Simulation summary

## RhCu5Zn6 (space group Cmmm)
r2SCAN results
ε″ (interband, 3 eV): 10
ε″ (interband, 5 eV): 7.4

## V2MoB4 (space group No. 71)
r2SCAN results
ε″ (interband, 3 eV): 15
ε″ (interband, 5 eV): 9.5